LAK on r2SCAN geometries predicts that an O atom (bonded to 1 In and 3 Zn at 1.94 to 2.16 Å) in a-InZnO (In:Zn = 1:3) (defect-free, quenched sample 6) (remark: such values missed their lab check; a learned potential made the glass) has a C_Q (e²qQ/h) of ¹⁷O of -1.53 MHz.
PBEsol on r2SCAN+rVV10 geometries predicts that perovskite-phase SrTiO3 with Nd occupying 4 of the Sr sites and Al occupying 4 of the Ti sites in 8 formula units (one quasi-random cell, stress-free, space group Cc, pseudocubic axes a ≤ b ≤ c) (remark: this method missed its lab check) has an ion-clamped dielectric constant in the a direction of 5.19, a high-frequency dielectric constant along b of 5.32 and a cc component of the high-frequency dielectric tensor ε_∞ of 5.32.
HSE06 ΔSCF on r2SCAN+rVV10 geometries predicts that an O atom (bonded to 2 O) of intact adsorbed O3 on F-terminated m-HfO2(-111) (18.3 F nm⁻²) (coverage 0.76 per nm²) (remark: not checked against measurements; the surface is metastable, as it has a lower form; less sure, as electrons probably drifted into a level that the hole pulls down; functionals disagree widely) has an O 1s core-level shift relative to O bonded to 2 O in gas-phase O3 of -1.50 eV.
r²SCAN predicts that an O atom (bonded to 2 In, 1 Ga and 1 Zn; 2.32 Å from the defect) at interstitial H (charge +1; as a hydroxyl; nearest metals In at 2.6 Å, In at 2.6 Å, In at 2.6 Å, Ga at 2.7 Å and In at 2.8 Å) in amorphous indium gallium zinc oxide with an atomic ratio of In:Ga:Zn = 3:1:1 (remark: such values missed their lab check; a learned potential made the glass; includes a lasting rearrangement of the glass) has a C_Q (e²qQ/h) of ¹⁷O of -3.06 MHz and an EFG asymmetry parameter η of 0.68.
HISS gives F on O's site next to a vacancy of Ga in β-Ga2O3 (space group C2/m) (on the Ga site with 4 O neighbours at a mean 1.84 Å and the O site with 3 Ga neighbours at a mean 1.91 Å, net spin 1 μB at charge -1 and 0 μB at charge -2, in a metastable form at charge -2) (remark: this method missed its lab check) an ε(−/2−) − E_v of 2.91 eV and an E_c − ε(−/2−) of 2.48 eV.
LAK on r2SCAN geometries gives an O atom (bonded to 1 In and 2 Ga at 1.80 to 2.14 Å) in a-InGaO (In:Ga = 1:2) (defect-free, quenched sample 8) (remark: such values missed their lab check; a learned potential made the glass) a C_Q (e²qQ/h) of ¹⁷O of 4.43 MHz.
r²SCAN gives Cd migration by the interstitial mechanism in NbN (space group P-6m2) a Q_B(Cd, TS) from Bader charge analysis of 0.21 e, a μ(Cd) at the transition state of 0.01 Bohr magnetons, a saddle-point relaxation volume of 27.3 Å3, a shortest Cd-N interatomic distance at the saddle point of 1.96 Å and a shortest Cd-Nb interatomic distance at the saddle point of 2.38 Å.
LAK on r2SCAN geometries gives an O atom (bonded to 2 In and 2 Zn; 3.96 Å from the defect) at an O vacancy with one H 2.1 Å away (charge -1; as H on metal; the missing O was bonded to 2 Ga and 1 Zn; the metals nearest to the vacant site are Ga at 1.4 Å, Ga at 1.4 Å, Zn at 2.1 Å, In at 3.1 Å and Zn at 3.1 Å) in amorphous indium gallium zinc oxide with an atomic ratio of In:Ga:Zn = 1:1:2 (remark: such values missed their lab check; a learned potential made the glass; metals trap two of the electrons, and in HSE06 such forms are almost never as stable as charge +1) a C_Q (e²qQ/h) of ¹⁷O of -1.91 MHz.
HSE06+rVV10 on r2SCAN+rVV10 geometries gives one Ta atom adsorbed on 4% biaxially tensile-strained free-standing pristine monolayer 1H-WSe2 (where it lands, in a periodic sheet of 81 atoms) a highest occupied eigenvalue aligned to the electrostatic vacuum potential on the atom's side of -4.56 eV and an E_LUMO vs. vacuum level on the side with the atom of -4.13 eV.
RPBE on r2SCAN geometries gives vacancy-mediated Cd diffusion in niobium(IV) carbide (NbC) (space group #225) (on C's site, paired with a vacancy of C) (remark: not checked against measurements; the ideal crystal is unstable in this method; activation energies built on it missed their lab check) a migration barrier in all three dimensions of 2.78 eV and an energy of the highest solute–vacancy exchange transition state above the lowest-energy solute–vacancy pair of 2.60 eV.
r²SCAN gives an O atom (bonded to 3 In and 1 Zn; 3.80 Å from the defect) at an O vacancy holding one H (charge +1; as H on metal; the missing O was bonded to 3 In; nearest metals In at 2.1 Å, In at 2.3 Å, In at 2.5 Å, Zn at 3.4 Å and In at 3.5 Å) in amorphous indium gallium zinc oxide with an atomic ratio of In:Ga:Zn = 5:1:6 (remark: not checked against measurements; a learned potential made the glass; without the cell's charged background, about 0.2 eV higher per unit of positive charge; with the core hole its sign may differ) an initial-state ΔBE(O 1s) vs. the O mean in the defect-free film of 0.13 eV and an initial-state ΔBE(O 1s) vs. the same atom without the defect of 0.17 eV.
DD-PBE0 on HSE06 geometries predicts that a F–N defect pair (F_O–N_O) in hafnon (hafnium orthosilicate) (charge -1, spin 1/2, about Cs symmetry, nucleus: Si with 1 N at 1.63 Å, 2 O at 1.65 Å and 1 Si at 2.64 Å, with the most spin) (remark: this charge is never the stable one; the isotropic part lacks core polarization) has a Si-29 contact hyperfine constant of -527 MHz and an axial component b of the ²⁹Si hyperfine tensor (A∥ = a + 2b) of -47.0 MHz.
r²SCAN gives wurtzite CdSe (P63mc) with Cl on 2.78% of the Se sites (4.9×10²⁰ cm⁻³) (periodic array of neutral dopants, at the undoped r2SCAN+rVV10 lattice, no spin-orbit coupling) (remark: not checked against measurements) a n/N_D of 1.
LC-ωPBE-D3(BJ)/SMD//B3LYP-D4 with no outer waters predicts that the aqueous conversion of [Zn(C6H6NO6)(H2O)2]⁻ (distorted octahedral, singlet, ligand bound by 1 amine N and 3 carboxyl O) to [Zn(C6H6NO6)(H2O)]⁻ (trigonal bipyramidal, singlet, ligand bound by 1 amine N and 3 carboxyl O) (balanced by liquid water; ligand, in any protonation state: nitrilotriacetate) (remark: not checked against measurements) has a ΔG°(25 °C) of -18.0 kJ/mol.
RPBE//r2SCAN+rVV10 gives the reaction O-H* + (O)2Al(OiPr)* → (O)3Al* + iPrOH (later ligand exchange; following O-H* + AlMe2(OiPr) → O-AlMe(OiPr)* + CH4 and then O-H* + O-AlMe(OiPr)* → (O)2Al(OiPr)* + CH4; the grafted Al is bonded to two O and one OH of the surface) on (0001)-oriented α-Al2O3 with a hydroxylated surface, 15.3 bridge-bonded OH per nm² (1.37 nm² cell) (remark: not checked against measurements) a reaction energy with products at infinite separation of 1.15 eV, a ΔE_r to the adsorbed product state, prior to desorption of 0.44 eV and an E_des (product) of 0.72 eV.
optB88-vdW//rev-vdW-DF2 predicts that Mo(C6H6)(a) → Mo(a) + C6H6(a) on the Mo5Si3(110) surface terminated by Si (remark: this method puts whole depositions too far uphill) has a ΔE_rxn (species adsorbed separately) of 2.47 eV.
PBEsol ΔSCF on r2SCAN+rVV10 geometries gives an O atom (in CH2O; bonded to C, and to 2 Al of the surface) of the adsorbed product of the step OMe* → H2C=O* + H* (earlier: OMe is adsorbed alone) on adsorbate-free Al (111) facet (coverage 0.91 per nm²) (remark: not checked against measurements; the product may have lower forms) a core-level O 1s binding-energy shift (relative to O bonded to H and C in gaseous MeOH, after adding the adsorbate-free surface's work function) of -3.03 eV.
ωB97M-V//r2SCAN+rVV10 predicts that the reaction O-ZnCl* + H2O → O-Zn(OH)* + HCl (co-reactant's ligand exchange; following O-H* + ZnCl2 → O-ZnCl* + HCl; the grafted Zn is bonded to one O and one OH of the surface) on hydroxylated bixbyite In2O3(111) with 3.4 bridging OH/nm² (1.78 nm² cell) (remark: not checked against measurements) has an energy of adsorption before reaction, with negative values for bound states of -1.27 eV, an overall reaction energy, from separated reactants to separated products of 1.24 eV and an energy of the separated products relative to the separated reactants, at the best site found of 1.10 eV.
RPBE//r2SCAN+rVV10 predicts that the reaction GaH* + 2 F* → Ga vacancy + GaHF2(g) at a top Ga atom (originally bonded to 5 F) on fivefold-coordinated site on GaF3(01-12) (2.01 nm² cell) (remark: not checked against measurements; a state may be metastable) has an energy cost of releasing the etch product from the surface into the gas phase of 1.65 eV.
transition-state theory on rev-vdW-DF2//r2SCAN+rVV10 predicts that the reaction In(CH3)2* → InCH3* + CH3* (decomposition of an adsorbed fragment; the group's CH3 moves to a surface In atom that is three or more bonds from its site, and its In atom bonds to a surface In atom that is bonded to its site) at two bonded surface atoms (In-CH3 and As-In(CH3)2) on InAs (110) surface, otherwise clean (1.57 nm² cell) (remark: r2SCAN+rVV10 missed its lab check on barriers) has a decadic logarithm of the kinetic constant for passing over the barrier, k in s⁻¹, at 400 °C of 7.7, a decadic logarithm of the kinetic constant for passing over the barrier, k in s⁻¹, at 550 °C of 8.5 and a decadic logarithm of the kinetic constant for passing over the barrier, k in s⁻¹, at 700 °C of 9.1.
r²SCAN predicts that a free-standing 3.02 nm thick (0001) film of MoP (space group P-6m2) (19 atomic layers, both faces Mo-terminated, with 5.5 N atoms/nm² adsorbed in an ordered layer on the top face, 300 K, current along [11-20]) (remark: not checked against measurements) has a ballistic Landauer conductance per width of 19.7 G₀/nm, a specific ballistic conductance G_b/A of 0.507 ×10¹⁵ S/m², a ballistic conductance per unit area relative to bulk of 0.845, a bulk-normalized conductivity (CRTA, same τ as bulk) of 0.565 and a fraction of the adsorbate-free film's ballistic conductance along the same lattice direction of 0.887.
r2SCAN+rVV10 predicts that the band of the O-H stretch of OH bonded to Hf (the 3rd highest in wavenumber of 3 such; one mode per cell) at the reacting site before the step Hf-O-H* + InMe3 → Hf-O-InMe2* + CH4 (earlier: HfCl4 binds at O-H and loses Cl as HCl, then H2O replaces the grafted group's Cl with OH, releasing HCl (three times)) on α-cristobalite SiO2(101) with 4.9 single silanols per nm² (1.6 nm² cell) has a bond length averaged over the stretching bonds of 0.962 Å and a longitudinal Cartesian force constant between the bonded atoms of 49.6 eV/Å².
RPBE//r2SCAN+rVV10 gives the reaction H(surface) + HI(g) → I(surface) + H2(g) on 4H-SiC(0001) with each top Si singly capped by H, 9.2 H per nm² of which are replaced by I (0.98 nm² cell) (remark: r2SCAN+rVV10 missed its lab check on metals; a rebuilt layer, which a real surface needn't reach; on the hexagonally stacked one of this polytype's two terraces) a mean differential reaction energy over the range from zero to this coverage of 0.52 eV and a mean ΔE_rxn from 6.1 nm⁻² up to this coverage of 1.39 eV.
r2SCAN ΔSCF predicts that a Mg–vacancy defect pair (Mg_Al–v_O) in rhombohedral lanthanum aluminum oxide (charge -1, atom: Mg with 5 O at 1.98 to 2.01 Å, part of the defect) (remark: such values missed their lab check, which had only other elements; the frozen core may make Mg's shifts 10 to 20% too large) has a Mg 2p binding energy minus that of magnesium substituting for aluminum in charge state -1 of -0.10 eV, an initial-state Mg 2p binding-energy shift with respect to the Mg_Al defect with charge -1 of 0.21 eV and a final-state component of the Mg 2p CLS (vs. Mg_Al with q = -1) of -0.31 eV.
harmonic transition-state theory on optB88-vdW//rev-vdW-DF2 gives the reaction Hf(MeCp)2(NH3)* → Hf(MeCp)2(NH2)* + H* on Hf/N-terminated HfN(100) (remark: the same calculation in rev-vdW-DF2 missed its lab check on barriers) a log10 k_f(200 °C) in s⁻¹ of 9.2, a log10 k_f(300 °C) in s⁻¹ of 9.9, a log10 k_f(400 °C) in s⁻¹ of 10.4 and a log10(k_rev/s⁻¹) at 300 °C, per site at unit coverages of -9.5.
LAK on r2SCAN geometries gives an O atom (bonded to 2 In, 1 Ga and 1 Zn; 3.45 Å from the defect) at interstitial H (charge +1; as a hydroxyl; nearest metals Ga at 2.4 Å, Zn at 2.6 Å, Ga at 2.7 Å, Ga at 3.3 Å and In at 3.4 Å) in amorphous indium gallium zinc oxide with an atomic ratio of In:Ga:Zn = 1:2:1 (remark: such values missed their lab check; a learned potential made the glass) a C_Q (e²qQ/h) of ¹⁷O of 4.41 MHz.
B3LYP-D4/C-PCM gives the first TS of aqueous Si–C bond scission in the low-k OSG cluster model Si(OH)3–CH3 by the OH⁻ anion (4 further explicit waters, etchant at 1 mol/L, associative path; at this point: Si-O forms) a Si–C distance to the leaving group of 1.862 Å, an imaginary-mode frequency ν_i (magnitude) of 189 cm^-1, a forming Si–O bond distance of 2.314 Å and an attack angle relative to the bond to the leaving group of 84 degrees.
rev-vdW-DF2 gives the reaction CH3OH* → CH3* + OH* on Ir(111) precovered with 7.8 Cl per nm² (1.03 nm² cell) (remark: this method missed its lab check on clean surfaces' barriers; the layer rearranges into a higher form than its reference, and a lower one may exist; the search may have missed a lower arrangement of the layer; a lower path, on which other bonds change too, may exist) an activation energy from the adsorbed reactant of 2.65 eV and a reverse barrier height, E_b,rev, from products at infinite separation on the surface of 2.02 eV.
HSE06 on r2SCAN geometries predicts that interstitial fluorine at the 90° Shockley partial with an indium core in indium(III) phosphide (InP) (space group #216) (Burgers vector 1/6⟨112⟩, line along ⟨110⟩, glide plane (111), core structure: glide set, with the double-period reconstruction, one defect per 16.7 Å of line) (remark: the same calculation in r2SCAN missed its lab check in Si; includes the potential of a charged line, which depends on the cell) has a binding energy to the dislocation (positive = attractive) at a Fermi level 0.82 eV above the VBM of 1.60 eV and a binding energy to the dislocation (positive = attractive) at a Fermi level 1.35 eV above the VBM of 0.54 eV.
r2SCAN+rVV10 gives a MoSSe/MoSSe bilayer whose lower layer has its S side up and upper layer its S side down (Se-Mo-S then S-Mo-Se from the bottom), sliding from AbA BcB to AbA CaC (at -4% biaxial strain, sites lettered from the bottom, anions in capitals) (remark: not checked against measurements) an activation energy per unit area for layer sliding of 1.621 meV Å⁻², a peak interlayer shear stress τ_max of 457 MPa, a 2D elastic coefficient C11 for an individual layer of 176.9 N/m and a 2D elastic coefficient C12 for an individual layer of 38.7 N/m.
RPBE predicts that S at the Ru/TiN coincidence phase boundary, (0001) plane of Ru against the N-terminated (111) plane of TiN (one solute atom per 1.01 nm², matched at 16:13 surface cells, rotated by 13.9°, TiN strained by 0.3% and 0.3%) (remark: the same calculation in r2SCAN missed its lab check; an idealized interface, with no sites tried inside the TiN) has a Rice-Wang change in work of separation per solute atom, solute on the TiN fracture surface (negative if embrittling) of 0.28 eV.
r2SCAN+rVV10 gives the band of the Ti-O stretch of O bonded to Ga and Ti (one mode per cell) at the reacting site after the step O-H* + TiCl4 → O-TiCl3* + HCl on amorphous InGaZnO4 with 6.9 OH/nm² (1.2 nm² cell) (remark: one small patch, and a learned potential made the glass; the product may have lower forms) a bond length averaged over the stretching bonds of 1.719 Å and a longitudinal Cartesian force constant between the bonded atoms of 28.7 eV/Å².